DFT results

According to DFT (r2SCAN), CuPd2Te2 [C2, no. 5] has a bulk modulus of 75 GPa.